First-principles data

Calculations on RhMoTi<sub>3</sub> (Cmcm, No. 63) with r2SCAN yield a formation enthalpy of -0.45 eV atom⁻¹.